Compound	Symmetry	Functional	Shortest Ag–neighbor distance in the first coordination shell [Å]	Maximum distance from Ag to its first-shell neighbors [Å]
Ag7LiO4	C2/m	DFT-PBEsol	2.034	2.050
CoAu2AgSn4	P2/m	DFT-PBEsol	2.706	2.825